Simulation summary

Nb3Mo3N4 (P4mm) / DFT-PBEsol / formation energy: -0.88 eV atom⁻¹
orthorhombic CaLaSi₂ (Amm2, no. 38) / DFT (LDA) / formation energy: -0.67 eV atom⁻¹
cubic ordered BaZr₀.₅Ti₀.₅O₃ (Fm3̄m, no. 225) / DFT (LDA) (remark: doubtful: it includes the strain energy of another functional's geometry) / formation energy: -3.64 eV atom⁻¹
tetragonal TiVRu₂Si₄ (P4/mmm, no. 123) / DFT-PBEsol / formation energy: -0.52 eV atom⁻¹
orthorhombic ordered V₃Mo₁.₅W₀.₅ (Amm2, no. 38) / DFT-r2SCAN / formation energy: -0.10 eV atom⁻¹
tetragonal CsInTe₂ (I4̄m2, no. 119) / WC / formation energy: -0.73 eV atom⁻¹
tetragonal Zr₂RuSi₂ (P4/mbm, no. 127) / DFT-HSE06 (remark: doubtful: it includes the strain energy of another functional's geometry) / formation energy: -1.06 eV atom⁻¹
monoclinic K₂ScSbTe₄ (P2/m, no. 10) / DFT-r2SCAN / formation energy: -1.06 eV atom⁻¹
trigonal In₂GaSb₃ (P3m1, no. 156) / SG4 / formation energy: -0.01 eV atom⁻¹
tetragonal BaMgSnSe₄ (P4/nbm, no. 125) / DFT-r2SCAN / formation energy: -1.34 eV atom⁻¹
monoclinic Rb₂YScSe₄ (P2/m, no. 10) / DFT (LDA) / formation energy: -1.71 eV atom⁻¹
orthorhombic Rh₂Ir (Immm, no. 71) / DFT-r2SCAN / formation energy: -0.03 eV atom⁻¹
tetragonal Ta₂NbGa₂ (P4/mbm, no. 127) / DFT (LDA) (remark: doubtful: it includes the strain energy of another functional's geometry) / formation energy: -0.32 eV atom⁻¹
hexagonal AuRh₃ (P6̄m2, no. 187) / AM05 / formation energy: 0.15 eV atom⁻¹
TaGe (Cmcm) / DFT-PBEsol / formation energy: -0.13 eV atom⁻¹
orthorhombic KLa₂F₇ (Cmmm, no. 65) / DFT (LDA) (remark: doubtful: it includes the strain energy of another functional's geometry) / formation energy: -4.00 eV atom⁻¹
BeCdPb2P4 (I-4) / PBEsol+D3 (remark: doubtful: it includes the strain energy of another functional's geometry) / formation energy: 0.03 eV atom⁻¹
trigonal BaYPd₂Ga₂ (P3̄m1, no. 164) / DFT-HSE06 / formation energy: -0.86 eV atom⁻¹
rhombohedral PdCo₃GeSi₃ (R3, no. 146) / DFT-PBEsol / formation energy: -0.51 eV atom⁻¹
Ga2Al2BP5 (R3m) / DFT-r2SCAN / formation energy: -0.44 eV atom⁻¹
XA-type Ti₂CoAl / DFT-PBEsol / formation energy: -0.27 eV atom⁻¹
tetragonal Rh₄Cu (I4/m, no. 87) / DFT-HSE06 / formation energy: 0.04 eV atom⁻¹
trigonal Nb₂Si₃C₅ (P3m1, no. 156) / MACE-MPA-0 (machine-learned potential) / formation energy: -0.01 eV atom⁻¹
Sc2Te3 (C2/c) / WC (remark: doubtful: it includes the strain energy of another functional's geometry) / formation energy: -1.19 eV atom⁻¹